First-principles data

Y3SbSe2 [Immm] by r2SCAN+rVV10 → average volume per atom 25.6 Å3/atom
CuPd2Sn [Fm-3m, #225] by r2SCAN → average volume per atom 15.4 Å3/atom